DFT results

We ran r2SCAN+rVV10 on Zr8N2O (C2/m, monoclinic) and found that its cell volume per atom is 17.4 A^3/atom.
When AlNi2Nb (P4/mmm, tetragonal) is calculated with PBEsol (remark: without LO-TO splitting), the ω_max(Γ) is 329 cm^-1.
We ran r²SCAN on Se incorporated on the Te sublattice (SeTe) (next to 4 Cd) in HgCd3Te4 (Amm2, orthorhombic) (1 out of 16) and found that its substitutional energy is -0.31 eV.
When a neutral Ac interstitial in NaAcTe2 (R-3m) (28-atom cell) is calculated with HSEsol (remark: doubtful), the total spin magnetic moment of the cell is 3 μB.
When CrKO2 (11-20) (P6_3/mmc, hexagonal) (6.1 Å slab) is calculated with PBEsol (remark: not the ground state), the E_vac − E_CBM is 1.30 eV.
We ran r²SCAN on Sb incorporated on the Sn sublattice (SbSn) (next to 2 Ge, 1 Si and 1 Sn) in Sn3Ge4Si5 (Cm, monoclinic) (1 out of 6) and found that its lattice parameter along the a axis is 21.37 angstrom, its length of lattice vector b is 4.090 angstrom, its c-axis lattice parameter is 6.706 angstrom, its mean distance between the dopant and its 4 nearest neighbours is 2.718 angstrom and its relative change in volume per atom is 0.307 %.
We ran r²SCAN on MgCd2Se3 (C2/m) and found that its theoretical max. energy gap near E_F is 0.539 eV and its theoretical energy gap between occupied and unoccupied states is 0.539 eV.
When In substituting for Ge in Sr2Ir2GaGe (P4mm) (1 in 4) is calculated with LDA (remark: doubtful: it includes the strain energy of another functional's geometry), the substitutional energy is 1.04 eV.
We ran optPBE-vdW on Ca2Au3Zn4Al (C222) and found that its DOS near E_F (about ±0.4 eV) is 0.437 states/eV per atom.
We ran HSE12 on Al incorporated on the Ga sublattice (AlGa) (next to 4 As) in GaIn2As2Sb (Pmm2, orthorhombic) (1 out of 4) and found that its theoretical max. energy gap near E_F is 0.584 eV and its theoretical energy gap between occupied and unoccupied states is 0.584 eV.
We ran r²SCAN on Si substituting for P in BaGaP2O8 (C2/m) (1 in 6) and found that its DOS near E_F (about ±0.4 eV) is 0.740 states/eV per atom.
We ran HSE06 on Fr2Li2ZnHgSe4 (C222) (remark: doubtful: it includes the strain energy of another functional's geometry) and found that its enthalpy of formation is -1.09 eV atom⁻¹.
When neutral He in an interstitial position (He_{i}) in Cr5CsS8 (C2/m, monoclinic) (28 atoms per supercell) is calculated with SOGGA (remark: not the ground state), the total spin magnetic moment of the cell is 30 μB and the highest spin magnetic moment among all atomic sites is 2.935 μB.
We ran HSE06+D3(BJ) on neutral Li on the Te site (LiTe) in Li3HTeO4 (P2_1/m, monoclinic) (36 atoms per supercell) and found that its theoretical energy gap between occupied and unoccupied states is 2.496 eV, its total spin magnetic moment of the cell is 3 μB and its highest spin magnetic moment among all atomic sites is 0.948 μB.
When Pb3In3Cu4Ti6 (Amm2, orthorhombic) is calculated with HSE06, the cell volume per atom is 17.8 A^3/atom.
When a sheet of Mo2TiS3Se3 (Cm, monoclinic) (number of layers: 1) is calculated with rMS-RPBEl (remark: doubtful), the E_vac − E_CBM is 5.38 eV.
We ran SevenNet-l3i5 (machine-learned potential) on Ti3SiO (110) (Cmcm, orthorhombic) (11.9 Å slab) and found that its surface energy γ is 1.65 J/m2.
We ran HSE06 on PdV4 (100) (Fmmm, orthorhombic) (7.7 Å slab) and found that its DOS near E_F (about ±0.2 eV) is 0.744 states/eV per atom.
We ran PBEsol on NbRb2Cl6 (111) (Fm-3m, cubic) (11.5 Å slab) and found that its theoretical electronic band gap is 0.00 eV.
When a (100) film of In2Pd4Ca (roughly 8 angstroms thick, using the ordered phase's crystallographic axes, outermost indium atoms replaced by thallium) is calculated with EV93 (remark: doubtful), the DOS near E_F (about ±0.2 eV) is 0.458 states/eV per atom.
In experiments on undoped CdGeAs2 (I-42d), the band gap is 0.53 eV (0 K). We ran HISS on Ru incorporated on the Ge sublattice (RuGe) in chalcopyrite CdGeAs2 (1 out of 8) and found that its theoretical max. energy gap near E_F is 1.198 eV and its theoretical energy gap between occupied and unoccupied states is 1.198 eV.
We ran PET-OMAD-S (machine-learned potential) on InCuPdHf (F-43m, cubic) and found that its enthalpy of formation is -0.47 eV atom⁻¹.
When double perovskite MnCoY2O6 is calculated with AM05, the theoretical electronic band gap is 0.00 eV.
When Tl2KBr3 (Immm, orthorhombic) is calculated with PET-OMat-S (machine-learned potential), the G_VRH is 6.82 GPa, the polycrystalline Young's modulus (Hill) is 17.71 GPa, the ν_VRH is 0.299, the longitudinal wave velocity of the polycrystalline aggregate is 2.193 km/s, the transverse sound velocity v_t of the polycrystalline aggregate is 1.175 km/s and the Debye temperature (elastic) is 115.7 K.